DFT results

Hf3Al2N [P4_132] | r²SCAN | size of the Al NMR quadrupolar coupling CQ: 5.73 MHz | highest Al NQR frequency: 1.72 MHz | principal component of the electric field gradient at the nitrogen site: -0.07 ×10²¹ V/m² | EFG asymmetry parameter η at the N site: 0.00 | size of the N NMR quadrupolar coupling CQ: 0.035 MHz | highest N NQR frequency: 0.026 MHz